DFT results

compound & space group & theory & result \\
\hline
TiVIr6 & P4/mmm & r2SCAN & 3d-projected electron count per Ti site in the occupied bands 2.8; mean energy of the filled titanium 3d states measured from the Fermi level -2.77 eV; 3d-projected electron count per V site in the occupied bands 3.8; mean energy of the filled vanadium 3d states measured from the Fermi level -2.59 eV; 5d-projected electron count per Ir site in the occupied bands 7.9; mean energy of the filled iridium 5d states measured from the Fermi level -3.55 eV \\
rhombohedral Sc8GeP3Se4 & R-3m & r2SCAN & 3d-projected electron count per Sc site in the occupied bands 1.8; mean energy of the filled scandium 3d states measured from the Fermi level -3.19 eV; 4s-projected electron count per Ge site in the occupied bands 1.4; mean energy of the filled germanium 4s states measured from the Fermi level -8.84 eV; 4p-projected electron count per Ge site in the occupied bands 3.4; mean energy of the filled germanium 4p states measured from the Fermi level -2.22 eV \\
K4Y3US8 & R-3m & r2SCAN+rVV10 & 3p-projected electron count per K site in the occupied bands 6.0; band center ε_3p − E_VBM of occupied K states -15.12 eV; 4d-projected electron count per Y site in the occupied bands 1.7; 6d-projected electron count per U site in the occupied bands 2.0; 5f-projected electron count per U site in the occupied bands 3.2; band center ε_5f − E_VBM of occupied U states -0.20 eV \\
orthorhombic Ba4OSe2S & Imma & r2SCAN+rVV10 & 3p-projected electron count per S site in the occupied bands 5.4; band center ε_3p − E_VBM of occupied S states -1.40 eV \\
Ni2VTe3 & P21/m & r2SCAN+rVV10 & 5p-projected electron count per Te site in the occupied bands 4.3; mean energy of the filled tellurium 5p states measured from the Fermi level -3.43 eV \\
tetragonal SrCa2AgN & P4/mmm & r2SCAN+rVV10 & 4d-projected electron count per Ag site in the occupied bands 9.9; mean energy of the filled silver 4d states measured from the Fermi level -4.85 eV; 2p-projected electron count per N site in the occupied bands 4.9; mean energy of the filled nitrogen 2p states measured from the Fermi level -1.93 eV \\
TlBa2CuHgO5 & I4mm & r2SCAN+U & 6s-projected electron count per Tl site in the occupied bands 1.5; mean energy of the filled thallium 6s states measured from the Fermi level -4.33 eV; 6p-projected electron count per Tl site in the occupied bands 1.0; mean energy of the filled thallium 6p states measured from the Fermi level -3.00 eV; 5p-projected electron count per Ba site in the occupied bands 5.9; mean energy of the filled barium 5p states measured from the Fermi level -11.02 eV \\
monophosphate tungsten bronze W4O10(PO4) & - & r2SCAN+U & 5d-projected electron count per W site in the occupied bands 3.0; mean energy of the filled tungsten 5d states measured from the Fermi level -6.49 eV; 3p-projected electron count per P site in the occupied bands 1.0; mean energy of the filled phosphorus 3p states measured from the Fermi level -7.50 eV; 2p-projected electron count per O site in the occupied bands 4.9; mean energy of the filled oxygen 2p states measured from the Fermi level -5.03 eV \\